Simulation summary

DFT-PBEsol gives Ge-site Bi (site 2 of 3) in Ge2Si (C2221, #20) (1 in 32) a substitution energy E_sub of 1.14 eV.
DFT-PBEsol gives a neutral Cu-on-Pd antisite (13-fold site) in Pd6Cu2Ge (P-62m) (27-atom cell, from the pure elements) a formation energy of 0.18 eV.
DFT (r2SCAN) gives Fe substituting for V in Fr2VBr6 (Fm-3m) (1 in 4) a unit-cell parameter a of 10.90 Å, an avg. dopant–NN distance (6 neighbors) of 2.556 Å and a ΔV_atom/V_atom of 0.101 %.
MACE-MPA-0 (machine-learned potential) predicts that gallium monoxide (Immm, #71) has a formation energy of -1.67 eV per atom.
DFT-PBEsol gives a neutral Ru-site vacancy in intermetallic RuGa (P4/mmm, #123) (under -1.5% of biaxial strain in the (001) plane, 32-atom cell, Ga-rich) a formation energy of 0.08 eV.
DFT-PBEsol gives the (010) face of MgHg4SeTe4 (Imm2, #44) (4.6 Å film) a specific surface energy of 0.19 J m⁻².
hybrid DFT (HSE06) gives a neutral Au vacancy (site 4 of 5) in CrAu12In3 (P4/mmm) (32-atom cell) a net spin magnetic moment per cell of 9.08 μ_B and a maximum site-projected spin moment of 4.157 μ_B.
vdW-DF-cx predicts that a (110) film of NiFe (about 10 Å thick ({110} on the underlying cubic axes), with Mn for the outermost Fe) has a theoretical band gap of 0.00 eV.